Calculated properties

| formula | system | functional | e²qQ/h (⁹¹Zr) [MHz] | Voronoi spin population of the atom [electrons] |
|---|---|---|---|---|
| monoclinic ZrO₂ | Sc_Zr-N_O, charge +1, spin 1/2, on the O site with 3 Zr at a mean 2.09 Å, about C1 symmetry, nucleus: Zr with 7 O at 2.08 to 2.28 Å, 3.14 Å from the atom with the most spin | DD-PBE0 on HSE06 geometries | -44.7 | 0.008 |